Simulation summary

[r2SCAN+rVV10] TiSn₂S₆ in C2/m: hole effective mass (harmonic mean over directions) = 0.713 m0, shear modulus (VRH average) = 22.26 GPa, modulus of elasticity (Hill average) = 55.37 GPa, isotropic Poisson ratio (VRH) = 0.243